- Si–Ba–B–O–N glass (15.9 at.% Si, 14.7 at.% Ba, 11.3 at.% B, 47 at.% O and 11 at.% N): r2SCAN+rVV10 (remark: a learned potential made the glass) harmonic cV at 100 K 0.218 J g⁻¹ K⁻¹, harmonic cV at 150 K 0.299 J g⁻¹ K⁻¹, harmonic cV at 200 K 0.364 J g⁻¹ K⁻¹, harmonic cV at 250 K 0.418 J g⁻¹ K⁻¹, harmonic cV at 300 K 0.463 J g⁻¹ K⁻¹, harmonic cV at 400 K 0.531 J g⁻¹ K⁻¹
- Bi24.6Nb7.2Ti4.3O63.8 glass: r2SCAN+rVV10 (remark: a learned potential made the glass) harmonic cV at 100 K 0.147 J g⁻¹ K⁻¹, harmonic cV at 150 K 0.200 J g⁻¹ K⁻¹, harmonic cV at 200 K 0.238 J g⁻¹ K⁻¹, harmonic cV at 250 K 0.266 J g⁻¹ K⁻¹, harmonic cV at 300 K 0.286 J g⁻¹ K⁻¹, harmonic cV at 400 K 0.311 J g⁻¹ K⁻¹
- Sn23.5In8.7Zn4O63.9 glass: r2SCAN+rVV10 (remark: a learned potential made the glass) harmonic cV at 500 K 0.442 J g⁻¹ K⁻¹, harmonic cV at 600 K 0.456 J g⁻¹ K⁻¹
- Hf–Lu–O–N glass (32.4 at.% Hf, 7.1 at.% Lu, 30.2 at.% O and 30.2 at.% N): r2SCAN+rVV10 (remark: a learned potential made the glass) harmonic cV at 500 K 0.281 J g⁻¹ K⁻¹, harmonic cV at 600 K 0.290 J g⁻¹ K⁻¹
- Zr15.8La7.9Al7.2Hf5O64.2 glass: r2SCAN+rVV10 (remark: a learned potential made the glass) harmonic cV at 100 K 0.164 J g⁻¹ K⁻¹, harmonic cV at 150 K 0.251 J g⁻¹ K⁻¹, harmonic cV at 200 K 0.319 J g⁻¹ K⁻¹, harmonic cV at 250 K 0.369 J g⁻¹ K⁻¹, harmonic cV at 300 K 0.406 J g⁻¹ K⁻¹, harmonic cV at 400 K 0.453 J g⁻¹ K⁻¹
- In15.7Zn12.9Sn11.7O59.8 glass: r2SCAN+rVV10 (remark: a learned potential made the glass) harmonic cV at 100 K 0.177 J g⁻¹ K⁻¹, harmonic cV at 150 K 0.257 J g⁻¹ K⁻¹, harmonic cV at 200 K 0.317 J g⁻¹ K⁻¹, harmonic cV at 250 K 0.362 J g⁻¹ K⁻¹, harmonic cV at 300 K 0.393 J g⁻¹ K⁻¹, harmonic cV at 400 K 0.432 J g⁻¹ K⁻¹
- Si31.5Mg2.7O65.8 glass: r2SCAN+rVV10 (remark: a learned potential made the glass; the cells have voids) harmonic cV at 500 K 0.976 J g⁻¹ K⁻¹, harmonic cV at 600 K 1.04 J g⁻¹ K⁻¹
- Al20.1Si10.8P5O64.2 glass: r2SCAN+rVV10 (remark: a learned potential made the glass; the cells have voids) harmonic cV at 500 K 0.986 J g⁻¹ K⁻¹, harmonic cV at 600 K 1.05 J g⁻¹ K⁻¹
- InGeTeSe glass (atomic ratio In:Ge:Te:Se = 13:48:12:27): r2SCAN+rVV10 (remark: a learned potential made the glass) harmonic cV at 500 K 0.284 J g⁻¹ K⁻¹, harmonic cV at 600 K 0.285 J g⁻¹ K⁻¹
- Nb10.7W10.4La5.8Si2O71 glass: r2SCAN+rVV10 (remark: a learned potential made the glass) harmonic cV at 100 K 0.172 J g⁻¹ K⁻¹, harmonic cV at 150 K 0.243 J g⁻¹ K⁻¹, harmonic cV at 200 K 0.297 J g⁻¹ K⁻¹, harmonic cV at 250 K 0.339 J g⁻¹ K⁻¹, harmonic cV at 300 K 0.370 J g⁻¹ K⁻¹, harmonic cV at 400 K 0.414 J g⁻¹ K⁻¹
- GeS glass (atomic ratio Ge:S = 45:55): r2SCAN+rVV10 (remark: a learned potential made the glass) harmonic cV at 100 K 0.276 J g⁻¹ K⁻¹, harmonic cV at 150 K 0.357 J g⁻¹ K⁻¹, harmonic cV at 200 K 0.404 J g⁻¹ K⁻¹, harmonic cV at 250 K 0.432 J g⁻¹ K⁻¹, harmonic cV at 300 K 0.449 J g⁻¹ K⁻¹, harmonic cV at 400 K 0.468 J g⁻¹ K⁻¹
- non-crystalline CuLaTi (atomic ratio Cu:La:Ti = 64:23:13): r2SCAN (remark: a learned potential made the glass) harmonic cV at 500 K 0.312 J g⁻¹ K⁻¹, harmonic cV at 600 K 0.313 J g⁻¹ K⁻¹
- Ta19.1Bi13.3O67.6 glass: r2SCAN+rVV10 (remark: a learned potential made the glass) harmonic cV at 100 K 0.129 J g⁻¹ K⁻¹, harmonic cV at 150 K 0.178 J g⁻¹ K⁻¹, harmonic cV at 200 K 0.216 J g⁻¹ K⁻¹, harmonic cV at 250 K 0.244 J g⁻¹ K⁻¹, harmonic cV at 300 K 0.264 J g⁻¹ K⁻¹, harmonic cV at 400 K 0.291 J g⁻¹ K⁻¹
- Sn23Ga12.4O64.6 glass: r2SCAN+rVV10 (remark: a learned potential made the glass) harmonic cV at 500 K 0.478 J g⁻¹ K⁻¹, harmonic cV at 600 K 0.495 J g⁻¹ K⁻¹
- SiCOH glass (atomic ratio Si:C:O:H = 58:19:7:16, ρ = 2.457 g/cm³): r2SCAN+rVV10 (remark: a learned potential made the glass) harmonic cV at 500 K 1.00 J g⁻¹ K⁻¹, harmonic cV at 600 K 1.06 J g⁻¹ K⁻¹
- amorphous Ge48Se52: r2SCAN+rVV10 (remark: a learned potential made the glass) harmonic cV at 100 K 0.230 J g⁻¹ K⁻¹, harmonic cV at 150 K 0.275 J g⁻¹ K⁻¹, harmonic cV at 200 K 0.295 J g⁻¹ K⁻¹, harmonic cV at 250 K 0.306 J g⁻¹ K⁻¹, harmonic cV at 300 K 0.313 J g⁻¹ K⁻¹, harmonic cV at 400 K 0.319 J g⁻¹ K⁻¹
- Zr28Ti5.3O66.7 glass: r2SCAN+rVV10 (remark: a learned potential made the glass) harmonic cV at 500 K 0.574 J g⁻¹ K⁻¹, harmonic cV at 600 K 0.593 J g⁻¹ K⁻¹
- Ta23.5Ti5.9O70.6 glass: r2SCAN+rVV10 (remark: a learned potential made the glass) harmonic cV at 500 K 0.386 J g⁻¹ K⁻¹, harmonic cV at 600 K 0.400 J g⁻¹ K⁻¹
- non-crystalline ZrAuCu (atomic ratio Zr:Au:Cu = 71:19:10): r2SCAN (remark: a learned potential made the glass) harmonic cV at 100 K 0.173 J g⁻¹ K⁻¹, harmonic cV at 150 K 0.201 J g⁻¹ K⁻¹, harmonic cV at 200 K 0.213 J g⁻¹ K⁻¹, harmonic cV at 250 K 0.218 J g⁻¹ K⁻¹, harmonic cV at 300 K 0.222 J g⁻¹ K⁻¹, harmonic cV at 400 K 0.225 J g⁻¹ K⁻¹
- GeSeS glass (atomic ratio Ge:Se:S = 9:83:8): r2SCAN+rVV10 (remark: a learned potential made the glass) harmonic cV at 500 K 0.327 J g⁻¹ K⁻¹, harmonic cV at 600 K 0.329 J g⁻¹ K⁻¹
- amorphous Ge20In8Se72: r2SCAN+rVV10 (remark: a learned potential made the glass) harmonic cV at 500 K 0.303 J g⁻¹ K⁻¹, harmonic cV at 600 K 0.305 J g⁻¹ K⁻¹
- amorphous Zr72Fe28: r2SCAN (remark: a learned potential made the glass) harmonic cV at 500 K 0.302 J g⁻¹ K⁻¹, harmonic cV at 600 K 0.304 J g⁻¹ K⁻¹
- Ti28Ta4.6O67.4 glass: r2SCAN+rVV10 (remark: a learned potential made the glass) harmonic cV at 100 K 0.205 J g⁻¹ K⁻¹, harmonic cV at 150 K 0.330 J g⁻¹ K⁻¹, harmonic cV at 200 K 0.431 J g⁻¹ K⁻¹, harmonic cV at 250 K 0.507 J g⁻¹ K⁻¹, harmonic cV at 300 K 0.564 J g⁻¹ K⁻¹, harmonic cV at 400 K 0.637 J g⁻¹ K⁻¹
- non-crystalline FeYB (atomic ratio Fe:Y:B = 76:8:16): r2SCAN (remark: a learned potential made the glass) harmonic cV at 100 K 0.236 J g⁻¹ K⁻¹, harmonic cV at 150 K 0.325 J g⁻¹ K⁻¹, harmonic cV at 200 K 0.376 J g⁻¹ K⁻¹, harmonic cV at 250 K 0.407 J g⁻¹ K⁻¹, harmonic cV at 300 K 0.427 J g⁻¹ K⁻¹, harmonic cV at 400 K 0.450 J g⁻¹ K⁻¹
- InGeSe glass (atomic ratio In:Ge:Se = 12:16:72): r2SCAN+rVV10 (remark: a learned potential made the glass) harmonic cV at 500 K 0.297 J g⁻¹ K⁻¹, harmonic cV at 600 K 0.299 J g⁻¹ K⁻¹
- SiN:H glass (57 at.% Si, 17 at.% N and 26 at.% H, ρ = 2.455 g/cm³): r2SCAN+rVV10 (remark: a learned potential made the glass) harmonic cV at 500 K 1.02 J g⁻¹ K⁻¹, harmonic cV at 600 K 1.09 J g⁻¹ K⁻¹
- GeAsTe glass (atomic ratio Ge:As:Te = 29:22:49): r2SCAN+rVV10 (remark: a learned potential made the glass) harmonic cV at 100 K 0.188 J g⁻¹ K⁻¹, harmonic cV at 150 K 0.217 J g⁻¹ K⁻¹, harmonic cV at 200 K 0.230 J g⁻¹ K⁻¹, harmonic cV at 250 K 0.236 J g⁻¹ K⁻¹, harmonic cV at 300 K 0.240 J g⁻¹ K⁻¹, harmonic cV at 400 K 0.244 J g⁻¹ K⁻¹
- Si–Ca–Y–O–N glass (26.3 at.% Si, 8.4 at.% Ca, 5.2 at.% Y, 42.7 at.% O and 17.4 at.% N): r2SCAN+rVV10 (remark: a learned potential made the glass) harmonic cV at 500 K 0.829 J g⁻¹ K⁻¹, harmonic cV at 600 K 0.875 J g⁻¹ K⁻¹
- Ti29.1Ba6.4O64.5 glass: r2SCAN+rVV10 (remark: a learned potential made the glass) harmonic cV at 100 K 0.225 J g⁻¹ K⁻¹, harmonic cV at 150 K 0.345 J g⁻¹ K⁻¹, harmonic cV at 200 K 0.439 J g⁻¹ K⁻¹, harmonic cV at 250 K 0.510 J g⁻¹ K⁻¹, harmonic cV at 300 K 0.562 J g⁻¹ K⁻¹, harmonic cV at 400 K 0.630 J g⁻¹ K⁻¹
- non-crystalline ZrLaTaCu (atomic ratio Zr:La:Ta:Cu = 51:20:19:10): r2SCAN (remark: a learned potential made the glass; the alloy has partly unmixed) harmonic cV at 100 K 0.172 J g⁻¹ K⁻¹, harmonic cV at 150 K 0.194 J g⁻¹ K⁻¹, harmonic cV at 200 K 0.203 J g⁻¹ K⁻¹, harmonic cV at 250 K 0.208 J g⁻¹ K⁻¹, harmonic cV at 300 K 0.210 J g⁻¹ K⁻¹, harmonic cV at 400 K 0.213 J g⁻¹ K⁻¹
- amorphous Si83N17 at 2.543 g/cm³: r2SCAN+rVV10 (remark: a learned potential made the glass) harmonic cV at 500 K 0.856 J g⁻¹ K⁻¹, harmonic cV at 600 K 0.887 J g⁻¹ K⁻¹
- SiB0.833C1.583N0.75 glass (ρ = 3.048 g/cm³): r2SCAN+rVV10 (remark: a learned potential made the glass) harmonic cV at 500 K 1.12 J g⁻¹ K⁻¹, harmonic cV at 600 K 1.23 J g⁻¹ K⁻¹